First-principles data

Compound & System & Functional & Remark & Result \\
\hline
cyclo[CH(O)CHCHCHCH] adsorbed on Ir(100) & - & optB88-vdW//rev-vdW-DF2 & the same calculation in rev-vdW-DF2 missed its lab check & ΔE$_f$ (vs. H$_2$O(g), CH$_4$(g), H$_2$(g)) 4.02 eV \\
HCO adsorbed on Rh(111) precovered with 2.5 Me-amd per nm² & 1.57 nm² cell, Me-amd: N,N'-dimethylacetamidinate & optB88-vdW//rev-vdW-DF2 & the same calculation in rev-vdW-DF2 missed its lab check on clean surfaces & ΔE$_f$ (vs. CH$_4$(g), H$_2$O(g), H$_2$(g)) 1.02 eV \\
Cl_O defect in a-In-Zn-O (In/Zn = 1/5) & mean over sites, Fermi level at the conduction band minimum, against ½Cl2 and ½O2 & r2SCAN & a learned potential made the glass; not checked against measurements; some sites trap no further electrons & E^f (q = +1) 0.80 eV \\
Pt(cyclo[CCHCHCHCH])(CH3)3 adsorbed on Pt(111) & - & r2SCAN+rVV10//rev-vdW-DF2 & the same calculation in rev-vdW-DF2 missed its lab check; an adsorbate's ring lies on the surface, and has nearly left its metal; a pose with a barely broken bond is lower; some starts fell apart, so it may be short-lived & formation energy w.r.t. Pt(s) + CH$_4$(g) + H$_2$(g) 7.28 eV \\
adsorbed CH$_3$CNCH$_2$ on θ-CuAl$_2$(101) with mixed Al/Cu termination & - & optB88-vdW//rev-vdW-DF2 & the same calculation in rev-vdW-DF2 missed its lab check & ΔE$_f$ (vs. CH$_4$(g), NH$_3$(g), H$_2$(g)) 3.10 eV \\
SiH$_3$ adsorbed on Si-terminated CoSi$_2$(111) precovered with 0.7 iPr-dad per nm² & 1.49 nm² cell, iPr-dad: 1,4-diisopropyl-1,4-diazabutadiene & rev-vdW-DF2 & this method missed its lab check on clean surfaces & formation energy with SiH$_4$(g) and H$_2$(g) as reference states -0.98 eV \\
CH2CH2OH adsorbed on Mo(110) precovered with 1.1 PhMe per nm² & 1.75 nm² cell & optB88-vdW//rev-vdW-DF2 & the same calculation in rev-vdW-DF2 missed its lab check on clean surfaces & ΔE$_f$ (vs. CH$_4$(g), H$_2$O(g), H$_2$(g)) 0.98 eV \\
interstitial C near the interface of SiO2 on the polar faces of 4H-SiC (model 3) & 0.6 Å into the amorphous SiO2 from interface 2, the C face, (000-1), of 4H-SiC against SiO2, bonded to 1 C + 1 O at charge +2, bonded to 1 C + 1 H + 1 O + 1 Si at charge -2, Fermi level at the VBM of 4H-SiC, against graphite & r2SCAN & one site in one model; includes a wider rearrangement of the stack; the defect moves or rebonds away from this site; not checked against measurements & defect formation energy E$_f$ for q = -1 4.72 eV; defect formation energy E$_f$ for q = -2 7.45 eV \\